formula; symmetry; system; method; modulus of rigidity [GPa]; Young's modulus [GPa]; experiment
Y2RuIrGa2; Pmc21; -; DFT (PBE); 23.1; 65; -
Nd3Mg; Pm-3m; -; DFT (PBE); 21; 52; -
Ba2ZnBr4F2; P-4m2; -; DFT (r2SCAN); 13; 34; -
elpasolite-type Cs2NaAlF6; -; -; DFT (PBE); 14.4; 38; -
alumotantite (AlTaO4); -; -; DFT (r2SCAN); 143.1; 363; -
Mg2Be3Si; P63/mmc; -; DFT (r2SCAN); 52; 129; -
LiMgVO4; Cmcm; -; DFT (r2SCAN); 61; 152; -
calcite-type AlBO3; -; -; DFT (r2SCAN); 153; 375; -
CaUO4; Cmmm; NM calculation; DFT (r2SCAN); 48; 126; -
SrGdAu2Sb2; P63/mmc; -; r2SCAN+rVV10; 33; 85; -
ordered Ba0.5Sr0.5TiO3; R3m; -; DFT (r2SCAN); 62; 161; -
PaBiSb; P4/nmm; -; r2SCAN+rVV10; 43; 110; -
Mo4CrGeB2; I4/mcm; no spin; DFT (r2SCAN); 134; 346; -
Zr2Fe3Si4; Cmce; -; DFT (r2SCAN); 79.1; 202; -
V4MnRu4Sn; R-3m; -; DFT (r2SCAN); 82; 211; -
CuMn2O5(OH); Pmn21; -; r2SCAN+rVV10; 127; 316; -
ruthenarsenite (RuAs); -; -; DFT (PBE); 65; 174; -
Rb2TeI6; Fm-3m; -; r2SCAN+rVV10; 7.1; 18.3; -
Li3Br2Cl; P-3m1; -; DFT (r2SCAN); 19.5; 48; -
UO2Cl; Cmmm; -; r2SCAN+rVV10; 22; 60; -
TiB2; I41/amd; -; DFT (r2SCAN); 275.8; 616; TiB2 (P6/mmm): shear modulus 241 GPa (ceramic, ultrasonic velocity), Young's modulus 560 GPa (ceramic, >95% dense)
ZrRh6Si3P; P-6m2; -; DFT (r2SCAN); 98; 259; -
HfB; C2/m; -; DFT (PBE); 141.7; 338; -
SnPO4; C2; -; r2SCAN+rVV10; 30; 72; -